DFT results

reaction Ir(EtCp)(cod)* → Ir(cyclo[C(CHCH3)CHCHCHCH])(cod)* + H* on Ir(211) precovered with 7.7 CO per nm², 1.82 nm² cell, cod: 1,5-cyclooctadiene | rev-vdW-DF2 (remark: this method missed its lab check on clean surfaces' barriers; the clean surface was searched harder than the layer; it binds differently on the clean surface) | transition-state energy relative to that on the clean surface, both referenced to the gas phase 2.34 eV
CH₃CH₂OH* dissociation to CH₃CHOH* and H* on the PhEt-covered Mo(110) surface (1.7 PhEt/nm²), 1.75 nm² cell, PhEt: ethylbenzene | optB88-vdW//rev-vdW-DF2 (remark: the same calculation in rev-vdW-DF2 missed its lab check on clean surfaces' barriers; the search may have missed a lower arrangement of the layer; the clean surface's cell may differ in width) | transition-state energy relative to that on the clean surface, both referenced to the gas phase 0.18 eV